DFT results

HfO$_{4}$Zr [Pc], defect pair of La at the Hf position and F at the O position, polar orthorhombic phase, Hf and Zr in alternate (001) planes, charge -1, spin 1/2, on the O site with 1 Hf and 2 Zr at a mean 2.11 Å, about C1 symmetry, nucleus: Hf with 7 O at 2.05 to 2.25 Å, 3.21 Å from the atom with the most spin; r2SCAN on HSE06 geometries; integrated spin magnetization in the atom's Voronoi volume: 0.106 electrons
α-cristobalite SiO$_{2}$(101) with a single-silanol density of 4.9 nm⁻², band of the O-H stretch of weakly hydrogen-bonded OH bonded to Si (the higher in wavenumber of 2 such; one mode per cell) at the reacting site after the step O-SiMe3* + BCl3 → O-BCl2* + SiMe3Cl (earlier: SiMe3(NMe2) binds at O-H and loses NMe2 as HNMe2), 1.6 nm² cell; r2SCAN+rVV10 (remark: such values missed their lab check in r2SCAN+rVV10; the product may have lower forms); harm. freq.: 3821 1/cm; harmonic band position after H → D exchange: 2783 1/cm
a-InGaZnO$_{4}$ (cooling rate 270 K/ps), O atom (bonded to 1 In, 2 Ga and 1 Zn; to 1 In and 2 Ga without the defect; 3.91 Å from the defect) at an O vacancy with one H 3.5 Å away (charge -1; as H on metal; the missing O was bonded to 1 In and 3 Zn; the metals nearest to the vacant site are In at 1.6 Å, In at 1.8 Å, Zn at 2.0 Å, Zn at 3.6 Å and In at 3.9 Å); r2SCAN (remark: such values missed their lab check; a learned potential made the glass; metals trap two of the electrons, and in HSE06 such forms are almost never as stable as charge +1; includes a lasting rearrangement of the glass); nuclear quadrupole coupling constant C_Q of ¹⁷O: 3.24 MHz; asymmetry η$_{Q}$ of the quadrupole coupling tensor: 0.56
diamond cubic Si [Fd-3m], Pt on Si's site next to interstitial F, in its lowest form at each charge; DD-r2SCAN; minimum principal component of the elastic dipole tensor, charge state -1, Fermi level at the valence band maximum (positive for expansion): -6.5 eV; middle of the three eigenvalues of the elastic dipole P, charge state q = -1, Fermi level pinned at the VBM, P > 0 for expansion: 0.3 eV; P$_{1}$ in the -1 charge state for E$_{F}$ = E$_{v}$ (elastic dipole principal values ordered P$_{1}$ ≥ P$_{2}$ ≥ P$_{3}$, positive for dilatation of the crystal): 17.2 eV